compound  space group  system  theory  remark  result
GaTaO4  I41/amd  -  MACE-MPA-0 (machine-learned potential)  -  compression modulus 233 GPa
tetragonal ordered Hf₀.₂₅Ti₀.₇₅N  P4/mmm, tetragonal  -  GFN1-xTB (tight binding)  -  average volume per atom 9.4 Å³/atom
tetragonal FeRe₂CSn  P4/mmm, tetragonal  -  revTPSS  not the ground state  average volume per atom 13.2 Å³/atom
tetragonal Hf₂Ag  I4/mmm, tetragonal  at 3 GPa  PBEsol  -  relative volume variation -2.250 %
InGaSe2  -  sheet, +3% biaxial strain in its plane  HSE06@PBE  -  calculated electronic band gap 1.92 eV
orthorhombic Pd₅In  Pmm2, orthorhombic  -  LDA  -  E_f -0.16 eV per atom
monoclinic Zr₆NbGeO₁₆  C2, monoclinic  -  PBE  -  average volume per atom 11.4 Å³/atom
trigonal ordered Ta₀.₅Nb₀.₅SiC₂  P3m1, trigonal  P3m1 configuration, 40% heteroatomic pairs  LDA  -  density of states within about 0.4 eV of the Fermi energy 0.373 states/eV per atom